Mg30MnCrO32 [P4/mmm] by DFT-HSE06 → magnitude of the largest Mn magnetic moment within atomic spheres 4.21 Bohr magnetons, magnitude of the largest Cr magnetic moment within atomic spheres 3.18 Bohr magnetons